Calculated properties

Compound	Space group	System	Functional	Remark	Result
gas-phase abstraction SiH(N(CH3)2)3 + O → Si(N(CH3)2)3 + OH	-	-	PBE0-D3(BJ) on a saddle from the learned potential OrbMol-v2	not checked against measurements; DFT didn't confirm this saddle	triplet transition-state electronic energy versus separated reactants -33.9 kJ mol⁻¹
the reaction cyclo[CH(CH2CH3)CH2CH2CH2CH2]* → cyclo[C(CH2CH3)CH2CH2CH2CH2]* + H* on Al-terminated Ni2Al3(10-11)	-	-	optB88-vdW//rev-vdW-DF2	not checked against measurements	reaction energy with each species adsorbed separately -0.27 eV
Ag on Mo's site in free-standing monolayer 2H-MoTe2	-	-	r²SCAN+rVV10 with spin–orbit coupling	such values missed their lab check	charge-state transition level (1+/0) referenced to the VBM 0.02 eV; charge-state transition level (1+/0) under the CBM 1.01 eV; CTL (+1/0) w.r.t. vacuum -4.92 eV; charge-state transition level (0/1−) referenced to the VBM 0.74 eV; charge-state transition level (0/1−) under the CBM 0.29 eV; CTL (0/-1) w.r.t. vacuum -4.20 eV
α-Al2O3	R-3c	C on Al's site next to Y on Al's site, charge -1, C1 symmetry	PBEsol at r²SCAN's lattice	the structure may be metastable in r2SCAN	mean C–O distance (defect C to 2 O neighbours) 1.470 Å
bare In0.5Ga0.5As(110)	-	recoil ejection of Ga from the surface, kick 50° from the outward normal at a random open azimuth to the Ga atom, which has 3 Ga-As bonds to the surface and lies 0.84 Å below the highest atom, 1.46 nm² cell at 0 K	HSE06 on r²SCAN geometries	not checked against measurements	unrelaxed removal energy of neutral Ga (all atoms fixed) 5.82 eV
bare (110)-oriented tantalum surface	-	surface Ta atom (bonded to H and 10 Ta, and to C and Si of the adsorbate; 0.1 Å above the adsorbate-free surface's top heavy atom) beside reacted SiMe2(NMe2)2 (split into C4H12NSi (on Ta), C2H5N (on Ta) and H (on Ta)), coverage 0.81 × 10¹⁴ cm⁻²	PBEsol ΔSCF on r²SCAN+rVV10 geometries	its lab check passed, but had no case like this; other products may be lower	E_B(Ta 4f7/2) (E_F = 0, calibrated to one experimental line) 22.09 eV; Ta 4f7/2 binding energy shift relative to the substrate peak 0.53 eV
amorphous Ga2O3	-	Ga atom (neighbours O at 1.91, 1.91, 1.96 and 2.01 Å; H at 1.57 Å; nearest metal Ga at 2.77 Å; 1.57 Å from the defect) at an O vacancy with one H 2.1 Å away (charge -1; as H on metal; the missing O was bonded to 3 Ga; the metals nearest to the vacant site are Ga at 1.4 Å, Ga at 1.6 Å, Ga at 2.2 Å, Ga at 3.2 Å and Ga at 3.6 Å)	r²SCAN	such values missed their lab check; a learned potential made the glass; metals trap two of the electrons	C_Q (e²qQ/h) of ⁷¹Ga -21.3 MHz; quadrupolar asymmetry parameter η_Q 0.63
SiHCl3 adsorbed on Si-terminated tetragonal MoSi2(112) precovered with 3.6 (Cp) per nm²	-	simulation cell of 1.65 nm² in the surface plane	r²SCAN+rVV10//rev-vdW-DF2	the same calculation in rev-vdW-DF2 missed its lab check on clean surfaces; the search may have missed a lower arrangement of the layer	adsorption energy E_ads (negative = bound) -0.37 eV
a-InGaZnO (In:Ga:Zn = 2:1:1)	-	In atom (bonded to 6 O; 3.72 Å from the defect) at an O vacancy with one H 2.1 Å away (charge -1; as H on metal; the missing O was bonded to 2 In and 1 Ga; the metals nearest to the vacant site are Ga at 1.5 Å, In at 1.7 Å, In at 2.3 Å, Ga at 3.8 Å and In at 3.9 Å)	LAK on r²SCAN geometries	such values missed their lab check, which had only other elements; a learned potential made the glass; metals trap two of the electrons, and in HSE06 such forms are almost never as stable as charge +1	QCC C_Q for In-115 232 MHz
reaction NiCp(NO)* → Ni(cyclo[CCHCHCHCH])(NO)* + H* on Ni/Si-terminated NiSi(111) precovered with 2.6 N(CH3)2 per nm²	-	simulation cell of 1.16 nm² in the surface plane	harmonic transition-state theory on RPBE//rev-vdW-DF2	the layer rearranges into a higher form than its reference, and a lower one may exist; a lower path may have been missed; may be too fast, as any rise to the separated fragments isn't counted	base-10 logarithm of the reaction probability per incident gas molecule at 300 °C, if not blocked by the layer -19.7
near-interface S vacancy complexed with 2 F atoms at a-HfO2/monolayer MoS2	-	at a depth of 1.5 Å in single-layer MoS2 from interface 1	HSE06+D3(BJ)	one site in one model	net spin moment, q = -1 1 Bohr magnetons; largest Hirshfeld atomic magnetic moment, on Mo, in charge state -1 0.79 Bohr magnetons
a-InGaZnO (In:Ga:Zn = 2:3:1)	-	O atom (neighbours Ga at 1.81 Å (which has 4 O), Zn at 1.90 Å (4 O), Zn at 2.00 Å (3 O); 3.02 Å from the defect) at an O vacancy (charge 0; the missing O was bonded to 2 In, 1 Ga and 1 Zn; nearest metals Zn at 1.4 Å, In at 1.8 Å, In at 2.3 Å, Ga at 2.7 Å and Ga at 3.8 Å)	r²SCAN	not checked against measurements; a learned potential made the glass; with the core hole its sign may differ	initial-state contribution to the O 1s binding energy shift from the average over O atoms in the defect-free film -0.17 eV; initial-state ΔBE(O 1s) vs. the same atom without the defect -0.87 eV
aqueous Ge–N bond cleavage by H2O2 (O–O bond intact) in the GeF3-NHGe(OH)3 cluster model of an oxidized germanium nitride surface	-	3 additional explicit water molecules, 1 M etchant, associative mechanism	r²SCAN-D4/SMD//B3LYP-D4	this method missed its lab check; the change with temperature is unreliable; rough, as its top isn't a saddle	decadic logarithm of the Eyring–Polanyi rate per bond in s⁻¹ at 80 °C with etchant at 1 mol dm⁻³ 5.6
gas-phase abstraction pathway from SiHCl3 + Br to SiCl3 + HBr	-	-	ωB97X-D3(BJ)	-	newly formed Br–H bond distance in product 2 1.42 Å; Br-H Mayer BO (bond formed, product 2) 0.99; q(Br) (Hirshfeld, second product) -0.10 e
dissociation of adsorbed CHCHCHCHCH into adsorbed CHCHCHCHC and H on the Al/Ru-terminated RuAl(110) surface	-	-	RPBE//rev-vdW-DF2	the top lies below the separated reactants or products	reaction barrier measured from the adsorbed reactant -0.10 eV
InGaZnO4 quenched into the amorphous state at 270 K ps⁻¹	-	O atom (neighbours Ga at 1.85 Å (which has 4 O), In at 2.11 Å (5 O), In at 2.13 Å (5 O); 2.42 Å from the defect) at an O vacancy (charge +2; the missing O was bonded to 1 In, 1 Ga and 2 Zn; nearest metals Ga at 2.2 Å, In at 2.4 Å, Zn at 2.7 Å, Zn at 2.9 Å and Ga at 3.3 Å), 1 eV line broadening, absolute energy scale set by the measured peak of ZnO	LAK with a full core hole on r²SCAN geometries	not checked against measurements; a learned potential made the glass	σ_peak (O K-edge absorption, 1st of 3 peaks) 0.95 Mb; cross section at the 2nd of 3 maxima in the O K-edge NEXAFS 0.77 Mb; O K-edge XANES intensity at the top of peak 3 of 3 (as a cross section) 0.80 Mb
YAl3N4	Cm	Br on N's site, an ordered alloy, on the 2a site with 4 Al neighbours at a mean 2.02 Å	DD-RSH-CAM	a lower state may be missing; a less sure level; may be too shallow; not converged with the cell's size	charge-state transition level (1+/0) referenced to the VBM 3.92 eV; charge-state transition level (1+/0) under the CBM 0.34 eV
otherwise hydrogen-terminated Si(110) surface	-	band of the Si-H stretch of SiH bonded to Ge and two Si (one mode per cell) at the reacting site after the step B2H6(g) → BH3* + BH3(g) (at two bonded surface atoms (bare Ge and bare Ge)), lateral cell size 1.3 nm²	PBEsol	the product may have lower forms	vibrational frequency in the harmonic approximation 2084 cm-1
reaction Ru(EtCp)2* → Ru(EtCp)* + (EtCp)* on Ru(0001) precovered with 7.5 CO per nm²	-	simulation cell of 1.59 nm² in the surface plane	rev-vdW-DF2	this method missed its lab check on clean surfaces' barriers; the clean surface's value is doubtful; DFT didn't follow the whole path	transition-state energy relative to that on the clean surface, both referenced to the gas phase -0.88 eV
tetragonal GeO2	-	osmium atom occupying a germanium lattice site, charge +1, spin 3/2, about D2h symmetry, nucleus: Os with 6 O at 1.93 to 1.94 Å, part of the defect and with the most spin	HSE06	transition-metal guests' couplings missed their lab check; the ground state is unsure; much of the isotropic part may be the PAW potential's error; the PAW potential made test molecules' isotropic parts too large; the orbital term is left out, and may be large; the isotropic part lacks core polarization; in a test radical the isotropic part was over 25% off the all-electron value	isotropic part of the ¹⁸⁹Os hyperfine tensor -291 MHz
gas-phase abstraction Ru(MeCp)2 + NH2 → Ru(cyclo[C(CH2)CHCHCHCH])(MeCp) + NH3	-	-	PW6B95-D3(BJ)//ωB97X-D3(BJ)	the same calculation in ωB97M-V missed its lab check on transition metals' reaction enthalpies	molar reaction enthalpy Δ_rH at T = 298 K -62.5 kJ mol⁻¹
α-quartz SiO2	P3221	Sn on Si's site next to Zr on Si's site, charge +1, spin 1/2, about C1 symmetry, nucleus: Si with 4 O at 1.61 to 1.62 Å, 4.73 Å from the atom with the most spin	r²SCAN on HSE06 geometries	-	spin density integrated over the atom's Voronoi cell 0.000 electrons
hexagonal La2O3	-	antimony atom occupying a lanthanum lattice site, charge +1, spin 1/2, about C3v symmetry, nucleus: Sb with 4 O at 1.99 Å, part of the defect and with the most spin	PBEsol on HSE06 geometries	this charge is never the stable one; the isotropic part lacks core polarization; in a test radical the isotropic part was over 25% off the all-electron value	A_iso(¹²¹Sb) 7313 MHz; b(¹²¹Sb) (hyperfine convention A∥ = a + 2b) 147 MHz
cubic BN (F-43m) with C/(C+N) = 1.56% (1.3×10²¹ cm⁻³)	-	neutral dopant in a 3m configuration, repeated periodically, cell clamped at the dopant-free r2SCAN lattice, SO coupling ignored	r²SCAN	not checked against measurements; another form is close in energy, and other methods may prefer it	CBM weight on C 0.5 %; E_c(minority spin) − E_c(majority spin) 0.009 eV
amorphous Al2O3 on amorphous InGaZnO4	-	added F atom (bonded to 1 Al at 1.76 Å and 1 In at 2.28 Å with an angle of 134°; 0.4 Å into the amorphous Al2O3 from the interface) at an O vacancy with added H and F (charge +2; 0.1 Å into the amorphous Al2O3 from the interface) in a stack	r²SCAN ΔSCF on HSE06 geometries	atoms' shifts narrowly missed their lab check; one small model of the interface; includes a wider rearrangement of the stack	core-level F 1s binding energy (on a scale that puts the mean O 1s line of the amorphous Al2O3 at 531 eV, calibrated to one measured line of each element) 686.79 eV
neutral aqueous hydrolysis of SiH2(GeH3)–GeH3 (a cluster mimicking SiGe) at the Si–Ge bond	-	no added explicit waters, c(etchant) = 1 mol dm⁻³, adduct-free direct pathway	r²SCAN-D4/SMD//B3LYP-D4	this method missed its lab check	complexation free energy at 25 °C (reactant complex minus separated reactants) 11.5 kJ mol⁻¹; ΔG‡ relative to separated reactants (Si-O forming, Si-Ge breaking, H transfer, 25 °C) 160.3 kJ mol⁻¹; relative free energy of the product complex (PC) at 25 °C, with the sum of the isolated reactants set to zero -30.2 kJ mol⁻¹
neutral aqueous hydrolysis of Si(OSiH3)F2–OSiH3 (a cluster mimicking SiO2) at the Si–O bond	-	in neat water with 2 additional explicit waters, associative route	r²SCAN-D4/SMD//B3LYP-D4	this method missed its lab check	relative free energy of the product complex (PC) at 25 °C, with the sum of the isolated reactants set to zero 22.3 kJ mol⁻¹
a-In-Zn-O (cation ratio In:Zn = 2:1)	-	O atom (bonded to 3 In and 1 Zn; 3.25 Å from the defect) at an O vacancy holding one H (charge +1; as H on metal; the missing O was bonded to 3 In; nearest metals In at 2.0 Å, In at 2.3 Å, In at 3.4 Å, In at 3.6 Å and In at 3.8 Å)	r²SCAN	such values missed their lab check; a learned potential made the glass	C_Q (e²qQ/h) of ¹⁷O 3.39 MHz; quadrupolar asymmetry parameter η_Q 0.70
gaseous ZnMe(NiPr2)	-	name: (diisopropylamido)(methyl)zinc	binary-encounter-Bethe (BEB) theory on G0W0 levels//ωB97X-D3(BJ)	not checked against measurements	total cross section for ionization by electron impact at 50 eV 24.4 Å²; total cross section for ionization by electron impact at 70 eV 26.0 Å²; total cross section for ionization by electron impact at 100 eV 25.6 Å²; total cross section for ionization by electron impact at 200 eV 20.8 Å²; total cross section for ionization by electron impact at 500 eV 12.7 Å²; total cross section for ionization by electron impact at 1000 eV 7.82 Å²
ferroelectric LiNbO3	R3c	vanadium atom occupying a niobium lattice site	r²SCAN with HSE06 band edges	less sure for a partly filled d or f shell; the host's gap is unsure; this method missed its lab check	charge-state transition level (2−/3−) referenced to the VBM 4.35 eV; charge-state transition level (2−/3−) under the CBM 0.68 eV
interstitial hydrogen in amorphous indium tin zinc oxide (In:Sn:Zn = 4:1:1)	-	-	HSE06 (relaxed in HSE06)	a learned potential made the glass; not checked against measurements; the RPA puts such levels lower in energy	sample-to-sample standard deviation of the transition level ε(+1/-1) between the lowest-energy sites of the respective charge states, with only the hydride counted at q = -1 0.11 eV
zinc-blende InP	-	antisite phosphorus on the indium sublattice adjacent to a vacant indium site, charge 0, spin 1/2, about Cs symmetry, nucleus: P with 4 In at 2.56 to 2.58 Å, 4.07 Å from the atom with the most spin, mean of 2 alike	HSE06	a lower, rearranged state exists; the isotropic part lacks core polarization	smallest-magnitude principal value of the ³¹P hyperfine tensor 18.9 MHz; ³¹P principal hyperfine coupling constant (intermediate in magnitude) 19.5 MHz; strongest principal phosphorus-31 hyperfine coupling 64.0 MHz